[r2SCAN] LiHgPd2F8 (C2/m): electron effective mass along the c axis = 1.6 m_0
[r²SCAN+rVV10] Rb2CuAs (Cmcm): electron effective mass along the c axis = 0.30 m_0, electron effective mass along b = 0.52 m_0, a-axis electron effective mass = 0.53 m_0
[r²SCAN+rVV10] C8H4MnO4 (P2/c): electron effective mass along b = 3.8 m_0, me* (9° from c*) = 11 m_0, electron mass 9° off the a-axis = 24 m_0
[r²SCAN+rVV10] C4H2Cl2N4O2 (C2/c): a-axis electron effective mass = 4.2 m_0, electron effective mass along b = 8.0 m_0
[r²SCAN+rVV10] Rb2PtSe2 (Immm): a-axis electron effective mass = 0.36 m_0, electron effective mass along b = 0.59 m_0, electron effective mass along the c axis = 8.4 m_0
[r2SCAN] parahopeite (Zn3(PO4)2·4H2O): effective mass mn* for electrons 21° away from [1−10] = 0.44 m_0, conduction-band effective mass 23° off the bc-plane normal = 0.46 m_0, electron m* at 7° relative to the c axis = 0.50 m_0
[r²SCAN+rVV10] C13H18N2O5 (P2_1): electron effective mass along b = 6.3 m_0, electron m* at 4° relative to the c axis = 9.7 m_0
[r²SCAN+rVV10] RbPdAsS4 (I4/mcm): electron eff. mass (ab plane) = 1.0 m_0, electron effective mass along the c axis = 0.44 m_0
[r²SCAN+rVV10] C13H17NO2S (P-1): electron mass 14° off the a-axis = 5.9 m_0, effective mass mn* for electrons 11° away from [111] = 18 m_0
[r²SCAN+rVV10] CaSc2Te4 (P2/m): electron effective mass along b = 0.29 m_0, effective electron mass m*e (∥ [101]) = 0.36 m_0, effective mass mn* for electrons 2° away from [10−1] = 4.0 m_0
[r²SCAN+U] UNpO4 (R-3m): electron eff. mass (ab plane) = 3.0 m_0, electron effective mass along the c axis = 11 m_0
[r²SCAN+rVV10] Sr3As4 (Fdd2): electron effective mass along the c axis = 0.44 m_0, a-axis electron effective mass = 0.51 m_0, electron effective mass along b = 0.52 m_0
[r²SCAN+rVV10] Ag3TeS3Br (R3m): electron eff. mass (ab plane) = 0.25 m_0, electron effective mass along the c axis = 0.44 m_0
[r²SCAN+rVV10] RbLi2TeCl (I4mm): electron eff. mass (ab plane) = 0.47 m_0, electron effective mass along the c axis = 0.44 m_0
[r²SCAN+rVV10] PbTe2 (Pnnm): electron effective mass along the c axis = 0.44 m_0, a-axis electron effective mass = 0.57 m_0, electron effective mass along b = 0.58 m_0
[r2SCAN] BaCuBS3 (C2/m): electron effective mass along b = 0.25 m_0, me* (11° from c*) = 2.2 m_0, electron mass 11° off the a-axis = 2.7 m_0
[r2SCAN] SrLu2S4 (Pnma): electron effective mass along b = 0.27 m_0, electron effective mass along the c axis = 0.64 m_0, a-axis electron effective mass = 1.0 m_0
[r²SCAN+U] Na4ZnMnO6 (C2): effective mass mn* for electrons 4° away from [101] = 4.5 m_0, electron effective mass along b = 4.9 m_0, effective mass mn* for electrons 7° away from [10−1] = 16 m_0
[r2SCAN] BeInF5 (C2/c): effective mass mn* for electrons 5° away from [101] = 0.60 m_0, effective mass mn* for electrons 6° away from [10−1] = 0.65 m_0, electron effective mass along b = 0.79 m_0
[r2SCAN] K2CO3 (P21/c): me* (18° from c*) = 0.56 m_0, electron effective mass along b = 0.66 m_0, electron mass 18° off the a-axis = 0.68 m_0
[r²SCAN+U] 9R-barium manganese trioxide (R-3m): electron eff. mass (ab plane) = 6.0 m_0, electron effective mass along the c axis = 45 m_0
[r2SCAN] Y2Te4SO14 (P-1): effective mass mn* for electrons 12° away from [01−1] = 1.5 m_0, effective mass mn* for electrons 18° away from [111] = 2.4 m_0, conduction-band effective mass 24° off the bc-plane normal = 6.5 m_0
[r²SCAN+U+rVV10] Ti7Br16 (P2_1/c): electron effective mass along b = 25 m_0, electron mass 7° off the a-axis = 32 m_0
[r2SCAN] FrHF2 (I4/mcm): electron eff. mass (ab plane) = 0.39 m_0, electron effective mass along the c axis = 0.54 m_0
[r²SCAN+rVV10] CsMnCmSe3 (Cmcm): electron effective mass along the c axis = 2.4 m_0, a-axis electron effective mass = 4.5 m_0, electron effective mass along b = 18 m_0
[r²SCAN+U] LaBi3Mn4O12 (Pm): electron effective mass along b = 0.49 m_0, effective mass mn* for electrons 19° away from [101] = 3.1 m_0, electron mass 23° off the a-axis = 4.4 m_0
[r²SCAN+rVV10] K4AsBr (I4_1/amd): electron eff. mass (ab plane) = 0.24 m_0, electron effective mass along the c axis = 0.21 m_0
[r2SCAN] Li8NbO6 (P-1): effective mass mn* for electrons 27° away from [110] = 6.8 m_0, me* at 17° from b = 11 m_0, me* (16° from c*) = 23 m_0
[r²SCAN+rVV10] chalcopyrite InGaSb2: electron eff. mass (ab plane) = 0.024 m_0, electron effective mass along the c axis = 0.023 m_0 [expt.: Ga0.5In0.5Sb (alloy, F-43m): electron mass = 0.039 m_e (polycrystal, 1e+18 carriers per cm³, 300 K, n-type), electron mass = 0.035 m_e (polycrystal, 5e+17 carriers per cm³, 300 K, n-type, infrared reflectivity)]
[r²SCAN+rVV10] CsTbGeBr6 (P312): electron eff. mass (ab plane) = 1.7 m_0, electron effective mass along the c axis = 2.2 m_0
[r²SCAN+rVV10] Na3AlSe3 (P21/c): electron effective mass along b = 0.25 m_0, me* perpendicular to that axis = 0.26 m_0
[r2SCAN] CaAs2O6 (P-31m): electron eff. mass (ab plane) = 0.44 m_0, electron effective mass along the c axis = 0.67 m_0